First-principles data

* thermal ALD of Mo on Mo(110) from MoO2Br2, then Zn(C2H5)2, doses: 10 Pa for 2 s then 100 Pa for 10 s, with 5 s purges: a mean-field microkinetic model on r²SCAN+rVV10//rev-vdW-DF2 (worse than guessing on published processes) (remark: this model missed its lab check; saturation is unsure, as dense layers rebuild the surface; no growth of Mo, with solid C favoured; that may be false, as this functional puts deposition too far uphill; not yet steady) net Mo growth per cycle (400 °C) 0.00 atoms/nm²